Computed values

Calculations on the strontium magnesium antimonide SrMg5Sb4 [P-3m1] with r²SCAN with spin–orbit coupling (remark: The undoped crystal's own electrons and holes change the coefficient by 10 μV/K or more up to 10¹⁸ per cm³ at 600 K and up to 10¹⁹ at 900 K, and the second set's often at heavier doping and lower temperature too. Those values hang on the gap, and on giving electrons and holes the same relaxation time. r2SCAN usually makes a gap too narrow. HSE06 gives these bands a gap of 0.71 eV) yield an intrinsic Seebeck coefficient at room temperature with DOS scattering of 803 μV K⁻¹. Calculations on Sr3Te2S [P-3m1] with HSE06 with spin–orbit coupling yield an intrinsic Seebeck coefficient at 900 K with DOS scattering of -48 μV K⁻¹. Calculations on SrGaAlTe4 [P4/nbm] with HSE06 with spin–orbit coupling yield an intrinsic Seebeck coefficient at 600 K with DOS scattering of -1059 μV K⁻¹. Calculations on TiP-type HfAs [P63/mmc] with HSE06 with spin–orbit coupling yield an intrinsic Seebeck coefficient at room temperature with DOS scattering of -7 μV K⁻¹.